r²SCAN predicts that the Zn₂NbMg(110) surface in No. 123 (thickness t = 6.2 Å) has a mean distance to the nearest neighbour of 2.758 Å, a distance between the film's outermost nuclei of 4.763 Å and a shortest distance between two atoms of 2.705 Å.
r²SCAN gives the (10-11) surface of Pt2Ag in P-3m1 (13.6 Å film) a mean distance to the nearest neighbour of 2.720 Å, a distance between the film's outermost nuclei of 12.25 Å and a shortest distance between two atoms of 2.660 Å.
GGA-PBEsol predicts that the TiErSi(001) surface in No. 129 (thickness t = 7.5 Å) has a mean distance to the nearest neighbour of 2.744 Å, a distance between the film's outermost nuclei of 5.105 Å and a shortest distance between two atoms of 2.653 Å.
r²SCAN gives the (112̄0) face of InGaZnO₄ (indium gallium zinc oxide) in No. 160 (thickness t = 8.3 Å) a mean distance to the nearest neighbour of 1.946 Å, a distance between the film's outermost nuclei of 6.828 Å and a shortest distance between two atoms of 1.849 Å.
r²SCAN predicts that the Zr₃N₂(0001) surface in No. 167 (thickness t = 7.8 Å) has a mean distance to the nearest neighbour of 2.151 Å, a distance between the film's outermost nuclei of 6.892 Å and a shortest distance between two atoms of 2.050 Å.
r²SCAN gives the NbTa₂SiC₄(112̄0) surface in No. 156 (thickness t = 8.2 Å) a mean distance to the nearest neighbour of 1.962 Å, a distance between the film's outermost nuclei of 6.947 Å and a shortest distance between two atoms of 1.801 Å.
r²SCAN predicts that the ZnRh₂La₂(001) surface in No. 15 (thickness t = 11.5 Å) has a mean distance to the nearest neighbour of 2.593 Å, a distance between the film's outermost nuclei of 10.58 Å and a shortest distance between two atoms of 2.428 Å.
GGA-PBEsol predicts that the Co₃Si(010) surface in No. 63 (thickness t = 11.0 Å) has a mean distance to the nearest neighbour of 2.318 Å, a distance between the film's outermost nuclei of 9.421 Å and a shortest distance between two atoms of 2.292 Å.